{"compound": "Co3 Mn2 Si1", "space_group": "#65", "method": "DFT-r2SCAN", "mean atomic volume [Å3/atom]": 11.2}
{"compound": "Cs1 Se3 Sn1", "space_group": "#2", "method": "r2SCAN+rVV10", "mean atomic volume [Å3/atom]": 32.4}
{"compound": "N1 Nb2 O5 Y1", "space_group": "#1", "method": "DFT-HSE06", "mean atomic volume [Å3/atom]": 12.2}
{"compound": "O5 Si2 Sr1", "space_group": "#64", "method": "DFT-HSE06", "mean atomic volume [Å3/atom]": 10.3}